Simulation summary

rev-vdW-DF2//r²SCAN+rVV10 gives the reaction O-[C3H9Si]* + MoO2Cl2 → O-MoO2Cl* + [C3H9Si]Cl at a full inhibitor layer of (dimethylamino)trimethylsilane (bound by SiMe3(NMe2) + H* → SiC3H9* + C2H7N; 3.4 per nm²) on a-InGaZnO4 (6.9 OH/nm²) (lateral cell area: 1.16 nm²) (remark: not checked against measurements; one patch of a glass that a learned potential made; the slab has a lower form) a transition-state energy (relative to the separated reactants) of 1.85 eV, an activation barrier (from the adsorbed state) of 2.12 eV, a reaction energy (from the separated reactants to the adsorbed products) of 1.51 eV and a reaction energy (from the separated reactants to the separated products) of -0.52 eV.
PBE0-D3(BJ) on r²SCAN+rVV10 geometries predicts that the reaction Si-C + CH3OH → Si-OCH3 + H-C of one molecule with one Si-C bond in amorphous SiCN:H dielectric whose H atomic fraction is 39% (represented by Si36N22C28H54) (minimum from a search over such bonds) (remark: barely checked against measurements; the glass is a bond-switching model; probably about 0.2 eV too low, to judge by coupled cluster on molecules) has a transition-state energy (relative to the free gas and the empty glass) of 0.40 eV.
rev-vdW-DF2//r²SCAN+rVV10 predicts that the reaction Hf(NMe2)4 → C8H23HfN4* + H* (by C-H scission; Hf(NMe2)4 = tetrakis(dimethylamido)hafnium) at a full inhibitor layer of pyridine (bound by pyridine → C5H4N* + ½ H2; 4.7 per nm²), less one molecule per cell, on clean copper (111) surface (lateral cell area: 1.48 nm²) (remark: not checked against measurements; from a constrained structure, not a true saddle) has a transition-state energy (relative to the separated reactants) of 0.65 eV and an activation barrier (from the adsorbed state) of 1.42 eV.
ωB97M-V//r²SCAN+rVV10 gives the reaction O-[C5H13O2Si]* + RuCp2 → O-Ru(C5H5)* + [C5H13O2Si]C5H5 (RuCp2 = bis(cyclopentadienyl)ruthenium) at a full inhibitor layer of trimethoxy(propyl)silane (bound by Si(nPr)(OMe)3 + H* → SiC5H13O2* + CH4O; 2.8 per nm²), less one molecule per cell, on a-SiO2 (4.1 OH/nm²) (lateral cell area: 1.45 nm²) (remark: not checked against measurements; a higher saddle may lie on the way; from a constrained structure, not a true saddle; one patch of a glass that a learned potential made; the slab has a lower form) a transition-state energy (relative to the separated reactants) of 3.11 eV and an activation barrier (from the adsorbed state) of 3.91 eV.